Computed values

beta-Si3N4 (space group #176), Re at the Si position, charge +1, spin 1, about Cs symmetry, nucleus: Si with 4 N at 1.72 to 1.74 Å, 3.09 Å from the atom with the most spin, mean of 2 alike by hybrid DFT (HSE06) (remark: the isotropic part lacks core polarization) → A_iso(²⁹Si) -11.0 MHz, A_dip(²⁹Si) (A∥ = A_iso + 2A_dip) -0.86 MHz
3C-SiC (space group F-43m), Fe on Si's site, 3C polytype, charge 0, spin 2, about C3v symmetry, nucleus: Si with 4 C at 1.86 to 1.89 Å, 3.09 Å from the atom with the most spin, mean of 6 alike by DD-PBE0 on HSE06 geometries (remark: may be spin-contaminated; the isotropic part lacks core polarization) → A_iso(²⁹Si) -5.81 MHz, A_dip(²⁹Si) (A∥ = A_iso + 2A_dip) -0.81 MHz
diamond cubic Si (space group #227), Mg interstitial, charge +1, spin 1/2, about Td symmetry, nucleus: Si with 4 Si at 2.34 to 2.35 Å, 4.84 Å from the atom with the most spin, mean of 4 alike by r2SCAN on HSE06 geometries (remark: probably depends on the cell's size; sensitive to the k-mesh; the isotropic part lacks core polarization) → A_iso(²⁹Si) -59.3 MHz, A_dip(²⁹Si) (A∥ = A_iso + 2A_dip) -1.96 MHz